## substitutional defect Al_Se in an unsupported 2H-MoSe2 sheet one monolayer thick
r²SCAN+rVV10 results
remark: a lower bound, as the guest's own compounds aren't counted; not checked against measurements
formation energy when neutral (Mo-rich, with Al from fcc Al): 2.42 eV
formation energy when neutral (Se-rich, with Al from fcc Al): 3.44 eV

## substitutional defect Ge_W in an unsupported 2H-WS2 sheet one monolayer thick
HSE06 results
remark: a lower bound, as the guest's own compounds aren't counted; not checked against measurements
formation energy when neutral (W-rich, with Ge from diamond-structure Ge): 5.71 eV
formation energy when neutral (S-rich, with Ge from diamond-structure Ge): 2.97 eV

## H adsorbed on free-standing single-layer h-BN
r²SCAN+rVV10 results
remark: not checked against measurements
formation energy when neutral (from H2 gas): 2.26 eV

## substitutional defect Co_S in an unsupported 2H-MoS2 sheet one monolayer thick
r²SCAN+rVV10 results
remark: a lower bound, as the guest's own compounds aren't counted; not checked against measurements
formation energy when neutral (Mo-rich, with Co from hcp Co): 2.72 eV
formation energy when neutral (S-rich, with Co from hcp Co): 4.10 eV